At the LAK on r2SCAN geometries level, an O atom (of a hydroxyl; neighbours Ga at 1.98 Å (which has 5 O), In at 2.21 Å (5 O), In at 2.54 Å (6 O); H at 0.975 Å; 0.98 Å from the defect) at interstitial H (charge +1; as a hydroxyl; nearest metals Ga at 2.5 Å, In at 2.7 Å, In at 2.8 Å, Ga at 3.1 Å and In at 3.1 Å) in amorphous InGaZnO4 (remark: such values missed their lab check; a learned potential made the glass) shows a ¹⁷O quadrupolar coupling constant C_Q of -6.02 MHz and an electric field gradient asymmetry parameter of 0.18.